{"formula": "In2GaAlAs4", "sg": "Cm", "xc": "GGA-PBEsol", "average As-site bond length (4 nearest neighbors) [angstrom]": 2.545}
{"formula": "ordered Ga0.8Al0.2As", "sg": "Cm", "xc": "GGA-PBE", "average As-site bond length (4 nearest neighbors) [angstrom]": 2.489}
{"formula": "In2AsAlN4", "sg": "Pm", "xc": "GGA-PBE", "average As-site bond length (4 nearest neighbors) [angstrom]": 2.277}
{"formula": "B2NAs", "sg": "Cm", "xc": "GGA-PBE", "average As-site bond length (4 nearest neighbors) [angstrom]": 2.049}